Crystal, System, Method, Remark, Result
otherwise H-covered Si(001)-2×1, "gain peak (mostly the Si-H stretch of SiH bonded to three Si) in the infrared difference spectrum (after less before, reacting groups only, field normal to the surface, 20 cm-1 line width) of the step Cl* + H* → HCl(g) (with one atom from each of two neighbouring top atoms that aren't dimerised (SiH-Cl and SiH-H); each site atom also has an outer H), 2.4 nm² cell", r2SCAN+rVV10, the product may have lower forms, ν̃_harm 2156 1/cm
"hydroxylated α-cristobalite SiO2(101) (single silanols, 4.9 OH/nm²)", "band of the rock of CH3 bonded to In (mixed with the motion of the slab's own bonds; 4 modes per cell) at the reacting site after the step O-H* + InMe3 → O-InMe2* + CH4, 1.6 nm² cell", DFT-PBEsol, "such values missed their lab check in r2SCAN+rVV10; the product may have lower forms; less sure, as it couples to atoms that were held", intensity-weighted mean harmonic frequency 693 1/cm